When Sc3Co in P63/mmc is calculated with HSE06 (remark: doubtful: it relaxed to a cell whose proportions differ from the given one's by over 8%), the average DOS within approximately ±0.2 eV of the Fermi level is 0.629 states/eV per atom.

We ran r2SCAN on ZrWVN2 in Cc and found that its theoretical density is 10.01 g cm⁻³, its average nearest-neighbour interatomic distance is 2.073 angstrom, its length of lattice vector a is 8.875 angstrom, its unit cell dimension b is 5.220 angstrom, its lattice parameter c is 5.956 angstrom and its conventional unit cell angle β is 121.6 deg.

When Pt3ZrS5Te3 in P3m1 is calculated with BEEF-vdW, the average DOS within approximately ±0.4 eV of the Fermi level is 0.273 states/eV per atom.

We ran MACE-MPA-0 (machine-learned potential) on Cs2Sb2STe3 in P1 and found that its volume is 46.6 A^3/atom.